MS-PBEl run on zinc metagermanate ilmenite, tantalum substitutional on zinc, substitution level 1/8 (remark: doubtful: it includes the strain energy of another functional's geometry) finished: substitution energy = 0.82 eV
r2SCAN run on intermetallic Ti₆Ir₇Al₁₆ in Fm-3m, vanadium substitutional on titanium, substitution level 1/6 finished: substitution energy = 0.61 eV
N12 run on ordered In₀.₇₅Al₀.₂₅Sb in I-42m, mercury substitutional on indium (site 2 of 2), substitution level 1/12 (remark: doubtful: it includes the strain energy of another functional's geometry) finished: substitution energy = 0.66 eV
PBEsol run on ordered BaGa₀.₅Al₀.₅ in R3m, cadmium substitutional on gallium, substitution level 1/7 finished: substitution energy = 0.69 eV